GGA-PBEsol gives Ti2AlCu [P4mm] an ab-plane ρ × λ of 9.747 10⁻¹⁶ Ω m² and a product of resistivity and electron mean free path along the c direction of 20.43 10⁻¹⁶ Ω m².